crystal, symmetry, case, functional, remark, result
orthorhombic Cd₄PbTe₅, Imm2, "(100) surface, 6.9 Å slab", r2SCAN, -, electron affinity 3.7 eV
tetragonal MnCs₃Cl₅, I4/mcm, "neutral chlorine self-interstitial, simulation box of 36 atoms", HSE06, -, theoretical gap between filled and empty levels 2.186 eV; net spin moment of the cell 19 μB; largest spin moment on one atom 4.444 μB
cubic Cr₂WTa, Fm3̄m, -, MACE-MPA-0 (machine-learned potential), -, shear modulus (Hill average) 82.70 GPa; Young's modulus (Hill average) 226.2 GPa; elastic constant C11 469.3 GPa; elastic constant C12 191.6 GPa; elastic constant C44 57.66 GPa; Poisson's ratio (Hill average) 0.367
monoclinic Sn₅Ge₇, P2, "neutral germanium-site vacancy (site 4 of 4), simulation box of 24 atoms", PBEsol, -, density of states within about 0.4 eV of the Fermi level 0.296 states/eV per atom
trigonal Ga₃P₂As, P3m1, "substitutional tin on the gallium site (site 2 of 6), on 1 of 24 sublattice sites", r2SCAN+D3(BJ), doubtful: it includes the strain energy of another functional's geometry, substitution energy 1.9 eV
orthorhombic Ni₂TaTe₂, Pnma, "two-dimensional crystal, 2-layer stack", r2SCAN+D3(BJ), -, work function 4.4 eV
orthorhombic Mo₂WNb, Immm, -, PBEsol+DMFT, -, largest lasting moment of a d shell in the paramagnet 0.052 μB; largest instantaneous moment of a d shell 1.744 μB; mass enhancement of the quasiparticles 1.070
Pd5HgAs, P4/mmm, "neutral Hg-on-Pd antisite (11-fold site), 28-atom cell", PBEsol, -, density of states within about 0.4 eV of the Fermi level 0.311 states/eV per atom